First-principles data

DD-r2SCANH gives Li substituting for Sc in wolframite-type ScTaO4 (space group P2/c) (1 in 4) (remark: doubtful: the run may have ended in a false, metastable or unconverged electronic or spin state) a total magnetic moment per cell of 2 μB.